First-principles data

crystal	space group	system	method	remark	result
MoSi2	I4/mmm	chromium impurity atoms dissolved, chemical potentials bounded by the elemental phases or spontaneous vacancy formation, competing compounds not considered	PBEsol on r2SCAN geometries	not checked against measurements; may not be converged with the cell's size; this route is in doubt	activation energy for interstitial diffusion at equilibrium under Mo-rich conditions, referenced to the most stable site 6.27 eV; activation energy for interstitial diffusion at equilibrium under Si-rich conditions, referenced to the most stable site 8.07 eV
theta-Al2O3	C2/m	pair made of a Mg substitutional on Al and a Ga substitutional on Al, charge +1, spin 1, on the Al site with 4 O at a mean 1.77 Å and the Al site with 6 O at a mean 1.93 Å, about C1 symmetry, nucleus: Al with 4 O at 1.73 to 1.83 Å, 3.56 Å from the atom with the most spin	r2SCAN on HSE06 geometries	-	e²qQ/h of ²⁷Al 8.80 MHz; site spin magnetisation (Voronoi-cell integration) -0.004 electrons
H-terminated Si(110) (one H per surface Si atom)	-	etch step (*Si)(*SiH)2SiF + F(g) → (*SiH)2SiF2 + *Si• (F• breaking the Si-Si back bond), supercell cross-section 1.25 nm²	r2SCAN+rVV10	its k-points omit Γ, so the gap may be too wide	HOMO level of the slab before the etch step (E_vac = 0) -5.45 eV; LUMO level of the slab before the etch step (E_vac = 0) -3.37 eV
amorphous In-Zn mixed oxide with a molar In-to-Zn ratio of 2:1	-	In atom (bonded to 6 O; 3.34 Å from the defect) at an O vacancy (charge +2; the missing O was bonded to 1 In and 3 Zn; nearest metals Zn at 1.9 Å, Zn at 2.3 Å, Zn at 2.4 Å, In at 2.5 Å and In at 3.3 Å)	HSE06 on r2SCAN geometries	such values missed their lab check, which had only other elements; a learned potential made the glass	C_Q(¹¹⁵In) 139 MHz
2L MoSSe (SMoSe–SeMoS, AbA BcB stacking)	-	compressive normal stress of 1 GPa across the layers, letters run bottom to top, capital letters denote anions	r2SCAN+rVV10	not checked against measurements	d_int (distance between the layers' facing atomic planes) 3.184 Å; ΔV (top vacuum − bottom vacuum) -47.6 mV; in-plane rigid-layer mode frequency 20.4 cm^-1; wavenumber of the rigid-layer breathing mode 36.9 cm^-1; E_VB(K) − E_(VB−1)(K) 56 meV; average electrostatic potential at the top-layer atoms relative to the bottom-layer atoms -44.7 mV
oxygen interstitial in the subsurface region of Ru(10-11)	-	least strongly bound atom of the O adlayer (10.6 nm⁻², 7 per cell), lowest-energy site at a depth of 2.15 to 4.3 Å, other adatoms remaining on the surface	RPBE on rescaled rev-vdW-DF2 geometries	the same calculation in rev-vdW-DF2 missed its lab check on pure metals	relative energy (on-surface oxygen taken as zero) 2.75 eV
an O vacancy with 2 N in place of 2 O beside it near the interface of orthorhombic Hf0.5Zr0.5O2(100) on amorphous SiO2	-	0.3 Å into the orthorhombic Hf0.5Zr0.5O2 from interface 1	HSE06	one site in one model; a metastable level; the defect moves or rebonds away from this site; a nearby site is lower; a lower state of another sort isn't counted; includes a wider rearrangement of the stack; this method missed its lab check	defect charge transition energy (+5/+4) above the valence band edge of orthorhombic Hf0.5Zr0.5O2 2.55 eV
bixbyite O3Y2	-	Al substitutional on Y, charge +1, spin 1/2, on the Y site with 6 O at a mean 2.28 Å, about C1 symmetry, nucleus: O with 4 Y at 2.23 to 2.36 Å, 2.76 Å from the atom with the most spin	r2SCAN on HSE06 geometries	-	¹⁷O NQCC 1.26 MHz; site spin magnetisation (Voronoi-cell integration) 0.088 electrons
ordered Hf0.5Zr0.5O2	Pc	pair made of an Al substitutional on Zr and an Al substitutional on Zr, polar orthorhombic phase, Hf and Zr in alternate (001) planes, charge -1, spin 1/2, about C1 symmetry, nucleus: Hf with 7 O at 2.03 to 2.32 Å, 2.21 Å from the atom with the most spin	DD-PBE0 on HSE06 geometries	this charge is never the stable one; the isotropic part lacks core polarization	¹⁷⁷Hf isotropic hyperfine parameter a_iso -11.1 MHz; ¹⁷⁷Hf anisotropic hyperfine parameter b (A∥ = a + 2b) -0.36 MHz
initially bare Pd(111), after adsorbing 7.6 Cl per nm²	-	0.79 nm² cell	RPBE//r2SCAN+rVV10	its electronic state is in doubt; r2SCAN+rVV10 missed its lab check on level shifts; r2SCAN+rVV10's magnetism here may be an artefact	WF 5.93 eV; work function change upon surface modification 0.91 eV
the gas-phase insertion SiH(CH3)3 + SiF2 → CH3SiH(CH3)SiF2CH3	-	-	PBE0-D3(BJ)//ωB97X-D3(BJ)	the same calculation in ωB97M-V missed its lab check on activation energies	enthalpy of the singlet transition state relative to the separated reactants at 298 K 104.5 kJ/mol
Ge on Ga's site with added H near the interface of Si3N4 on the polar faces of GaN	-	depth 3.2 Å in the GaN, Ga-polar (0001) face against Si3N4, interface 1	TASK	one site in one model; a metastable level in HSE06; the passivant doesn't stay bonded at the defect; its depth differs with its charge; the same calculation in HSE06 missed its lab check	thermodynamic charge transition level ε(+2/+1) referenced to the GaN valence band maximum 2.17 eV; thermodynamic charge transition level ε(+1/0) referenced to the GaN valence band maximum 1.99 eV
hydroxylated wurtzite ZnO(0001) surface with 5.6 OH per nm² in bridge sites	-	surface Zn atom (bonded to 4 O; 1.3 Å below the adsorbate-free surface's top heavy atom; one of 3 alike) beside intact adsorbed Si2H6, at a coverage of 0.92/nm²	HSE06 ΔSCF on r2SCAN+rVV10 geometries	its lab check passed, but had no case like this; the slab has an unscreened polarization field; the slab's own field lowers the top's lines by roughly 0.2 eV against the substrate's; at best metastable, as a reacted form is lower; a bond of the surface opens	Zn 2p3/2 relative binding energy (substrate line set to zero) 0.68 eV
Mo((CH3)3CN)2(N(CH3)2)2 adsorbed on Si-terminated Mo3Si(110)	-	-	r2SCAN+rVV10//rev-vdW-DF2	the same calculation in rev-vdW-DF2 missed its lab check on binding energies	Gibbs free energy change on adsorption (harmonic) at 200 °C and 10 Pa -1.56 eV; Gibbs free energy change on adsorption (harmonic) at 300 °C and 10 Pa -1.16 eV; Gibbs free energy change on adsorption (harmonic) at 400 °C and 10 Pa -0.76 eV
Si3H8* → SiH3SiH2SiH2* + H* on Ru/Si-terminated CsCl-type RuSi(110) with 12.3 O/nm² preadsorbed	-	cell cross-section 0.97 nm^2	RPBE//rev-vdW-DF2	not checked against measurements; the surface itself rearranges; the layer rearranges into a lower form than its reference; an adsorbed state may be short-lived; it may split as it lands; the layer has a lower arrangement that the search missed; the search may have missed a lower arrangement of the layer; may include a further rebuilding of the surface	ΔE of reaction with adsorbates at infinite separation 0.19 eV
Si3Ti5	P63/mcm	Cl in an interstitial position, in equilibrium with Cl2 at 1 bar, compound phases excluded	r²SCAN	not checked against measurements; beyond the dilute limit, so only a formal value	log₁₀ solubility of Cl (Cl/host atomic ratio) at 100 °C 17.5; log₁₀ solubility of Cl (Cl/host atomic ratio) at 400 °C 7.2; log₁₀ solubility of Cl (Cl/host atomic ratio) at 800 °C 2.4